LDA run on trigonal tellurium (space group P3221, #154), under uniaxial strain of +3.6% in the [0001] direction finished: wavenumber of the lowest-lying optical phonon at the Brillouin zone centre (negative if imaginary) = 75.86 cm^-1
PBEsol+D3(BJ) run on ordered AgAl0.5Ga0.5S2 (space group I-4, #82) finished: wavenumber of the lowest-lying optical phonon at the Brillouin zone centre (negative if imaginary) = 27.25 cm^-1
SevenNet-0 (machine-learned potential) run on δ-WN (space group P-6m2), -0.8% uniaxial strain along [1-100] finished: wavenumber of the lowest-lying optical phonon at the Brillouin zone centre (negative if imaginary) = 302.2 cm^-1
SevenNet-l3i5 (machine-learned potential) run on LiBSe2 (space group P3m1, #156) finished: wavenumber of the lowest-lying optical phonon at the Brillouin zone centre (negative if imaginary) = 81.93 cm^-1
LDA run on WRu (space group P4/mmm) finished: wavenumber of the lowest-lying optical phonon at the Brillouin zone centre (negative if imaginary) = 149.9 cm^-1
GFN1-xTB (tight binding) run on cubic vanadium carbide, -0.8% biaxial strain parallel to (001) finished: wavenumber of the lowest-lying optical phonon at the Brillouin zone centre (negative if imaginary) = 417.4 cm^-1
CHGNet 0.3.0 (machine-learned potential) run on VTa3O8 (space group P2/m, #10) finished: wavenumber of the lowest-lying optical phonon at the Brillouin zone centre (negative if imaginary) = 53.59 cm^-1
SevenNet-l3i5 (machine-learned potential) run on Ti2LaCsS6 (space group P-6m2, #187) finished: wavenumber of the lowest-lying optical phonon at the Brillouin zone centre (negative if imaginary) = -130.9 cm^-1
GFN1-xTB (tight binding) run on ordered Ga0.75Al0.25As (space group P-4m2, #115), -1% biaxial strain parallel to (001) finished: wavenumber of the lowest-lying optical phonon at the Brillouin zone centre (negative if imaginary) = 52.96 cm^-1
PW91 run on antifluorite magnesium plumbide, under uniaxial strain of -3% in the [001] direction finished: wavenumber of the lowest-lying optical phonon at the Brillouin zone centre (negative if imaginary) = 168.8 cm^-1
PET-OMat-S (machine-learned potential) run on zinc-blende cadmium selenide, under uniaxial strain of +1.5% in the [001] direction finished: wavenumber of the lowest-lying optical phonon at the Brillouin zone centre (negative if imaginary) = 153.5 cm^-1
PBE run on ordered RbCsSe1.5S1.5 (space group Cm, #8) finished: wavenumber of the lowest-lying optical phonon at the Brillouin zone centre (negative if imaginary) = 30.24 cm^-1